| Compound | Symmetry | System | Theory | Remark | Result |
|---|---|---|---|---|---|
| AgCuFe2Pd6 | Cm, monoclinic | - | WC | - | density of states within about 0.2 eV of the Fermi level 0.696 states/eV per atom; spin polarisation near the Fermi level -44.86 %; largest spin moment on one atom 2.999 μB |
| Ti4Ru5Al | P4/mmm | +1.2% uniaxial strain along [100] | OFR2 | - | density of states within about 0.2 eV of the Fermi level 0.243 states/eV per atom |
| Bi4Sc5Se | Immm, orthorhombic | - | r2SCAN | - | density of states within about 0.2 eV of the Fermi level 0.295 states/eV per atom |
| Au4CuGa2Zn | P4/mmm, tetragonal | - | MS2 | - | density of states within about 0.2 eV of the Fermi level 0.289 states/eV per atom |
| Ag2AuTe2 | C2/m, monoclinic | biaxial ε_∥ = +1.2%, (010) plane | mBEEF | - | density of states within about 0.2 eV of the Fermi level 0.252 states/eV per atom |
| Sr2BaNbO6 | C2/m | on the lattice of Sr2CaNbO6 | PBEsol | - | density of states within about 0.2 eV of the Fermi level 0.877 states/eV per atom |
| CoPd4Pt3 | C2/m, monoclinic | using the CoPt3Ni4 cell parameters | HSE06 | - | density of states within about 0.2 eV of the Fermi level 0.498 states/eV per atom; spin polarisation near the Fermi level -26.51 %; largest spin moment on one atom 2.377 μB |
| Cu3Ti4W | P4/mmm, tetragonal | - | PBEsol+SOC | - | density of states within about 0.2 eV of the Fermi level 1.012 states/eV per atom; largest spin moment on one atom 0.603 μB; largest orbital moment on one atom, in size 0.005 μB |
| Cl4FIn2Ti | P4/mmm, tetragonal | - | LDA | - | density of states within about 0.2 eV of the Fermi level 0.575 states/eV per atom; spin polarisation near the Fermi level 99.95 %; largest spin moment on one atom 0.911 μB |
| Ga2Pd5Sr | Immm, orthorhombic | biaxial ε_∥ = -2.4%, (100) plane | r2SCAN+D3(BJ) | - | density of states within about 0.2 eV of the Fermi level 0.270 states/eV per atom |
| Ni2Ti | Immm, orthorhombic | using the VNi2 cell parameters | AM05 | - | density of states within about 0.2 eV of the Fermi level 0.725 states/eV per atom; mean Fermi velocity 3.640 10⁵ m/s |
| Al3Co2HfNi2 | P-4m2, tetragonal | - | PBEsol | - | density of states within about 0.2 eV of the Fermi level 0.739 states/eV per atom |
| As3B2In2N | Amm2, orthorhombic | - | HSE06 | doubtful: it relaxed to a cell whose proportions differ from the given one's by over 8% | density of states within about 0.2 eV of the Fermi level 0.248 states/eV per atom |
| MnRh2In | P4/mmm | +2% biaxial strain in the (001) plane, other dimensions held | WC | - | density of states within about 0.2 eV of the Fermi level 0.746 states/eV per atom; mean Fermi velocity 2.409 10⁵ m/s; spin polarisation near the Fermi level 64.16 %; largest spin moment on one atom 3.737 μB |
| C3SiTaV | P3m1, trigonal | uniaxial [1-100] strain of +0.5% | LAK | - | density of states within about 0.2 eV of the Fermi level 0.412 states/eV per atom |
| LiO3Ru | R-3m, rhombohedral | - | r2SCAN | - | density of states within about 0.2 eV of the Fermi level 0.499 states/eV per atom |
| IrTi8 | I4/mmm, tetragonal | - | LDA | - | density of states within about 0.2 eV of the Fermi level 1.802 states/eV per atom |
| CrPPd | P-62m, hexagonal | 120° magnetically ordered state | r2SCAN | - | density of states within about 0.2 eV of the Fermi level 0.620 states/eV per atom; largest spin moment on one atom 3.191 μB |
| Co7Ir | P4/mmm, tetragonal | - | MGGAC | - | density of states within about 0.2 eV of the Fermi level 0.871 states/eV per atom; spin polarisation near the Fermi level -71.24 %; largest spin moment on one atom 2.031 μB |
| CrN5W3Zr | R3m, rhombohedral | - | r2SCAN | doubtful | density of states within about 0.2 eV of the Fermi level 0.396 states/eV per atom |
| Ag8Ti | I4/mmm, tetragonal | - | PBEsol+SOC | - | density of states within about 0.2 eV of the Fermi level 0.683 states/eV per atom; largest spin moment on one atom 0.838 μB; largest orbital moment on one atom, in size 0.008 μB |
| Fe3Co2 | P-3m1 | - | BEEF-vdW | - | density of states within about 0.2 eV of the Fermi level 0.632 states/eV per atom; spin polarisation near the Fermi level -59.49 %; largest spin moment on one atom 2.745 μB |
| hcp Al | P63/mmc | +5.4% shear strain between [0001] and [11-20] | HSEsol | - | density of states within about 0.2 eV of the Fermi level 0.357 states/eV per atom; mean Fermi velocity 16.14 10⁵ m/s |
| AlNi4Ru3 | Pmmm, orthorhombic | biaxial ε_∥ = +1.5%, (001) plane | WC | - | density of states within about 0.2 eV of the Fermi level 1.231 states/eV per atom |